Simulation summary

According to PET-OMat-S (machine-learned potential), Pb<sub>2</sub>GeBeTe<sub>4</sub> [#65] has a lowest optical phonon at the zone centre (negative if imaginary) of -247.7 cm⁻¹.
At the DFT (PBEsol) level, Cu<sub>2</sub>ZnZrSe<sub>4</sub> [#39] shows a volume of 23 Å³/atom.